Computed values

Within HSE06 on r²SCAN geometries, a Ga atom (neighbours O at 1.84, 1.86, 1.86 and 1.97 Å; nearest metal Ga at 2.85 Å; 4.83 Å from the defect) at an O vacancy (charge +1; the missing O was bonded to 3 Ga; nearest metals Ga at 1.8 Å, Ga at 2.1 Å, Ga at 2.6 Å, Ga at 3.1 Å and Ga at 3.1 Å) in a-Ga-Zn-O (cation ratio Ga:Zn = 5:1) (remark: not checked against measurements; a learned potential made the glass; this method's Ga and In couplings were 30 to 70% too small in two measured radicals; the isotropic part lacks core polarization; this form is never the stable one in HSE06) is found to have a ⁶⁹Ga isotropic HFC constant of 17.4 MHz, a smallest-magnitude principal value of the ⁶⁹Ga hyperfine tensor of 15.6 MHz, an intermediate-magnitude principal component of the gallium-69 hyperfine interaction of 16.1 MHz and a ⁶⁹Ga hyperfine principal value (largest in magnitude) of 20.5 MHz.

A Ga atom (neighbours O at 1.83, 1.85, 1.86 and 1.86 Å; nearest metal Zn at 2.77 Å; 2.6 Å from the defect) at interstitial H (charge 0; as H on metal; nearest metals Zn at 1.7 Å, Ga at 2.1 Å, Ga at 2.6 Å, Ga at 2.7 Å and Ga at 3.1 Å) in amorphous In-Ga-Zn oxide (In:Ga:Zn = 1:4:1) was studied in LAK on r²SCAN geometries (remark: a learned potential made the glass; the isotropic part lacks core polarization; this form is never the stable one in HSE06), where its ⁶⁹Ga isotropic HFC constant equals -26.6 MHz, its smallest-magnitude principal value of the ⁶⁹Ga hyperfine tensor equals -25.7 MHz, its intermediate-magnitude principal component of the gallium-69 hyperfine interaction equals -26.1 MHz and its ⁶⁹Ga hyperfine principal value (largest in magnitude) equals -27.9 MHz.

Within r2SCAN, a Ga atom (neighbours O at 1.83, 1.84 and 1.84 Å; nearest metal Ga at 2.92 Å; 1.72 Å from the defect) with the most spin in its sphere at an O vacancy (charge +1; the missing O was bonded to 1 In and 2 Ga; nearest metals Ga at 1.7 Å, Ga at 2.2 Å, In at 2.2 Å, In at 3.2 Å and Ga at 3.2 Å) in a-In-Ga-O (cation ratio In:Ga = 3:1) (remark: not checked against measurements; a learned potential made the glass; this method's Ga and In couplings were 30 to 70% too small in two measured radicals; the isotropic part lacks core polarization; this form is never the stable one in HSE06) is found to have a ⁶⁹Ga isotropic HFC constant of 1605 MHz, a smallest-magnitude principal value of the ⁶⁹Ga hyperfine tensor of 1535 MHz, an intermediate-magnitude principal component of the gallium-69 hyperfine interaction of 1536 MHz and a ⁶⁹Ga hyperfine principal value (largest in magnitude) of 1742 MHz.

Within r2SCAN, a Ga atom (neighbours O at 1.83, 1.85, 1.86 and 1.92 Å; nearest metal Zn at 2.89 Å; 6.32 Å from the defect) at an O vacancy holding one H (charge 0; as H on metal; the missing O was bonded to 3 In and 1 Zn; nearest metals In at 2.1 Å, Zn at 2.3 Å, In at 2.5 Å, In at 2.8 Å and Ga at 3.0 Å) in am-InGaZnO4 (remark: not checked against measurements; a learned potential made the glass; this method's Ga and In couplings were 30 to 70% too small in two measured radicals; the isotropic part lacks core polarization; this form is never the stable one in HSE06) is found to have a ⁶⁹Ga isotropic HFC constant of -40.2 MHz, a smallest-magnitude principal value of the ⁶⁹Ga hyperfine tensor of -30.6 MHz, an intermediate-magnitude principal component of the gallium-69 hyperfine interaction of -44.8 MHz and a ⁶⁹Ga hyperfine principal value (largest in magnitude) of -45.3 MHz.

Within LAK on r²SCAN geometries, a Ga atom (neighbours O at 1.81, 1.84, 1.88 and 1.90 Å; nearest metal Zn at 3.03 Å; 4.19 Å from the defect) at an O vacancy (charge +1; the missing O was bonded to 2 Ga and 1 Zn; nearest metals Ga at 1.6 Å, Ga at 1.8 Å, Zn at 2.5 Å, Ga at 3.0 Å and Zn at 3.3 Å) in amorphous Ga-Zn oxide (Ga:Zn = 1:1) (remark: not checked against measurements; a learned potential made the glass; the isotropic part lacks core polarization; this form is never the stable one in HSE06) is found to have a ⁶⁹Ga isotropic HFC constant of 68.8 MHz, a smallest-magnitude principal value of the ⁶⁹Ga hyperfine tensor of 63.9 MHz, an intermediate-magnitude principal component of the gallium-69 hyperfine interaction of 64.3 MHz and a ⁶⁹Ga hyperfine principal value (largest in magnitude) of 78.0 MHz.

A Ga atom (neighbours O at 1.80, 1.80, 1.87 and 1.88 Å; nearest metal Ga at 2.86 Å; 2.11 Å from the defect) at an O vacancy (charge +1; the missing O was bonded to 3 Ga; nearest metals Ga at 1.8 Å, Ga at 2.1 Å, Ga at 3.0 Å, Ga at 3.2 Å and Ga at 3.3 Å) in am-Ga2O3 was studied in HSE06 on r²SCAN geometries (remark: not checked against measurements; a learned potential made the glass; this method's Ga and In couplings were 30 to 70% too small in two measured radicals; the isotropic part lacks core polarization; this form is never the stable one in HSE06), where its ⁶⁹Ga isotropic HFC constant equals 5.7 MHz, its smallest-magnitude principal value of the ⁶⁹Ga hyperfine tensor equals -0.7 MHz, its intermediate-magnitude principal component of the gallium-69 hyperfine interaction equals 1.1 MHz and its ⁶⁹Ga hyperfine principal value (largest in magnitude) equals 16.8 MHz.

A Ga atom (neighbours O at 1.88, 1.90 and 1.92 Å; nearest metal Ga at 3.08 Å; 1.9 Å from the defect) with the most spin in its sphere at an O vacancy holding one H (charge 0; as H on metal; the missing O was bonded to 1 In and 3 Ga; nearest metals Ga at 1.9 Å, Ga at 2.1 Å, In at 2.3 Å, Ga at 2.3 Å and In at 3.5 Å) in amorphous In-Ga oxide (In:Ga = 1:5) was studied in r2SCAN (remark: not checked against measurements; a learned potential made the glass; it may ionize in a larger cell; this method's Ga and In couplings were 30 to 70% too small in two measured radicals; the isotropic part lacks core polarization; this form is never the stable one in HSE06), where its ⁶⁹Ga isotropic HFC constant equals 3268 MHz, its smallest-magnitude principal value of the ⁶⁹Ga hyperfine tensor equals 3205 MHz, its intermediate-magnitude principal component of the gallium-69 hyperfine interaction equals 3207 MHz and its ⁶⁹Ga hyperfine principal value (largest in magnitude) equals 3393 MHz.

A Ga atom (neighbours O at 1.88, 1.91 and 1.96 Å; nearest metal Zn at 2.94 Å; 1.93 Å from the defect) with the most spin in its sphere at an O vacancy (charge +1; the missing O was bonded to 1 In, 1 Ga and 1 Zn; nearest metals Ga at 1.9 Å, Zn at 2.0 Å, In at 2.9 Å, Ga at 3.1 Å and Ga at 3.2 Å) in amorphous In-Ga-Zn oxide (In:Ga:Zn = 1:2:1) was studied in r2SCAN (remark: not checked against measurements; a learned potential made the glass; this method's Ga and In couplings were 30 to 70% too small in two measured radicals; the isotropic part lacks core polarization; this form is never the stable one in HSE06), where its ⁶⁹Ga isotropic HFC constant equals 2287 MHz, its smallest-magnitude principal value of the ⁶⁹Ga hyperfine tensor equals 2217 MHz, its intermediate-magnitude principal component of the gallium-69 hyperfine interaction equals 2220 MHz and its ⁶⁹Ga hyperfine principal value (largest in magnitude) equals 2423 MHz.